Computed values

ZrTa₂Pt₂Se₁₀ (#164), neutral V_Se center (site 5 of 5), 45-atom supercell, elemental reference states by OFR2 (remark: doubtful: it includes the strain energy of another functional's geometry) → formation energy 1.9 eV